Calculations on CsHg2AlSe4 in I222 with r²SCAN+rVV10 yield a modulus of the aluminum nuclear quadrupole coupling e²Qq/h of 0.849 MHz, a max. NQR freq. (Al) of 0.233 MHz, a selenium electric field gradient (Vzz) of 31.1 ×10²¹ V/m² and a selenium electric field gradient (EFG) asymmetry parameter of 0.84.
With r2SCAN, we obtain for SrMg2PtAu in I4mm a modulus of the magnesium nuclear quadrupole coupling e²Qq/h of 4.27 MHz and a max. NQR freq. (Mg) of 1.28 MHz.
Calculations on BaPtGa2 in Cmcm with r2SCAN yield a modulus of the gallium nuclear quadrupole coupling e²Qq/h of 28.4 MHz and a max. NQR freq. (Ga) of 14.2 MHz.
With r2SCAN, we obtain for MgIn2Ga6 in P6/mmm a modulus of the indium nuclear quadrupole coupling e²Qq/h of 38.7 MHz, a max. NQR freq. (In) of 6.45 MHz, a gallium electric field gradient (Vzz) of 1.48 ×10²¹ V/m², a gallium electric field gradient (EFG) asymmetry parameter of 0.93, a modulus of the gallium nuclear quadrupole coupling e²Qq/h of 6.11 MHz and a max. NQR freq. (Ga) of 3.46 MHz.
Calculations on LaNiRhGaSb in P4/nmm with r2SCAN yield a modulus of the antimony nuclear quadrupole coupling e²Qq/h of 39.4 MHz and a max. NQR freq. (Sb) of 11.8 MHz.
With r2SCAN, we obtain for Cr2NiRh2 in C2/m a modulus of the nickel nuclear quadrupole coupling e²Qq/h of 7.01 MHz, a max. NQR freq. (Ni) of 3.60 MHz, a rhodium electric field gradient (Vzz) of 0.72 ×10²¹ V/m² and a rhodium electric field gradient (EFG) asymmetry parameter of 0.42.
Calculations on RbLi2VS4 in Ama2 with r²SCAN+rVV10 yield a modulus of the vanadium nuclear quadrupole coupling e²Qq/h of 1.79 MHz and a max. NQR freq. (V) of 0.356 MHz.
With r2SCAN, we obtain for SrZnSi in P-6m2 a modulus of the zinc nuclear quadrupole coupling e²Qq/h of 29.0 MHz, a max. NQR freq. (Zn) of 8.71 MHz, a silicon electric field gradient (Vzz) of -0.15 ×10²¹ V/m² and a silicon electric field gradient (EFG) asymmetry parameter of 0.00.
With r2SCAN, we obtain for ScAlB3 in Cmcm a modulus of the aluminum nuclear quadrupole coupling e²Qq/h of 11.3 MHz and a max. NQR freq. (Al) of 3.37 MHz.
With r2SCAN, we obtain for LaThTaN4 in I4mm a modulus of the thorium nuclear quadrupole coupling e²Qq/h of 2005 MHz, a max. NQR freq. (Th) of 601 MHz, a tantalum electric field gradient (Vzz) of 24.3 ×10²¹ V/m², a tantalum electric field gradient (EFG) asymmetry parameter of 0.00, a modulus of the tantalum nuclear quadrupole coupling e²Qq/h of 1863 MHz and a max. NQR freq. (Ta) of 399 MHz.
Calculations on orthorhombic perovskite NaMgH3 with r2SCAN yield a modulus of the magnesium nuclear quadrupole coupling e²Qq/h of 0.513 MHz and a max. NQR freq. (Mg) of 0.147 MHz.
With r2SCAN, we obtain for HfMn6Si6 in P6/mmm a modulus of the manganese nuclear quadrupole coupling e²Qq/h of 49.5 MHz and a max. NQR freq. (Mn) of 14.5 MHz.